According to r²SCAN, K3TiPt4 [I-43m] has a formation energy per atom of 0.17 eV per atom.
According to r²SCAN, anduoite (RuAs<sub>2</sub>) has a calculated band gap E<sub>g</sub> of 0.57 eV. In the lab, it shows a band gap of 0.8 eV.
At the r²SCAN level, AuUSb<sub>2</sub> [No. 129] shows a formation energy per atom of -0.49 eV per atom.
At the r²SCAN level, As [No. 164] shows a formation energy per atom of -0.01 eV per atom. Measurements on As (yellow) find a formation enthalpy of 14.6 kJ/mol (relative to grey arsenic).